Measurements on In0.5Ga0.5P (phase not stated) find a band gap of 1.83 eV (p-type layer in tandem cell). We ran hybrid DFT (HSE06) on trigonal ordered In0.5Ga0.5P in P3m1 (-1.5% biaxial strain in the (0001) plane) and found that its calculated energy gap is 1.5 eV.
We ran BEEF-vdW on trigonal Ba2CoO2S2Zn in P3m1 and found that its calculated energy gap is 0.7 eV.
We ran hybrid DFT (HSE06) on tetragonal Co2NbTi3 in P4/mmm (remark: without LO-TO splitting) and found that its ω_max(Γ) is 329 cm-1.
We ran hybrid DFT (HSE06) on YRhH6 in R-3m (-3% uniaxial strain along [0001]) and found that its a is 4.438 Å, its c lattice constant is 11.23 Å, its mass density is 5.145 g/cm3, its mean nearest-neighbour (NN) spacing is 1.726 Å, its minimum first-shell distance around H is 1.626 Å and its maximum first-shell H–neighbour separation r_max is 1.626 Å.
When cubic AlO3Ru in Pm-3m is calculated with MACE-MPA-0 (machine-learned potential), the bulk modulus K is 156 GPa.
We ran DFT-PBEsol on MnO in R-3m (-3.6% biaxial strain in the (0001) plane, other dimensions held) (remark: doubtful) and found that its direction-averaged in-plane stress σ_ip (positive for tension) is -17.11 GPa.
We ran r²SCAN+D3(BJ) on monoclinic As2Ca3Lu3PS3 in Cm and found that its hole effective mass (harmonic mean over directions) is 0.362 m0.
We ran DFT (r2SCAN) on trigonal CdGeO6Te in P312 and found that its bulk modulus K is 139 GPa.
When tetragonal MoN4Zr4 in I4/m (+0.75% biaxial strain in the (001) plane) is calculated with revTPSS, the near-Fermi-level density of states (DOS, window half-width ≈ 0.2 eV) is 0.253 states/eV per atom.
We ran SCAN on cubic FeInMn6O2 in Fm-3m and found that its near-Fermi-level density of states (DOS, window half-width ≈ 0.2 eV) is 0.537 states/eV per atom, its spin polarisation in the vicinity of the Fermi level is -40.72 % and its largest on-site spin moment is 3.698 Bohr magnetons.
We ran LDA (VWN) on orthorhombic InN3ScY in Imm2 and found that its calculated energy gap is 1.1 eV.
We ran LAK on CaPdAgPb2 in I-4m2 and found that its mean atomic volume is 28 Å^3/atom.